Simulation summary

Within DFT-HSE06, interstitial Au in gallium(III) nitride (charge 0, spin 1/2, about C1 symmetry, nucleus: Ga with 4 N at 1.93 to 1.95 Å, 4.92 Å from the atom with the most spin) (remark: the isotropic part lacks core polarization) is found to have a principal value of A(⁶⁹Ga) closest to zero of 84.4 MHz, a middle principal value of A(⁶⁹Ga) by magnitude of 84.5 MHz and a ⁶⁹Ga A-tensor eigenvalue of largest magnitude of 96.9 MHz.
Substitutional Mn on the Ga site in monoclinic gallia (charge -1, spin 5/2, on the Ga site with 6 O at a mean 2.00 Å, about Cs symmetry, nucleus: Ga with 4 O at 1.84 Å, 3.49 Å from the atom with the most spin, mean of 2 alike) was studied in DFT-HSE06 (remark: the isotropic part lacks core polarization), where its principal value of A(⁶⁹Ga) closest to zero equals 2.80 MHz, its middle principal value of A(⁶⁹Ga) by magnitude equals 3.25 MHz and its ⁶⁹Ga A-tensor eigenvalue of largest magnitude equals 4.18 MHz.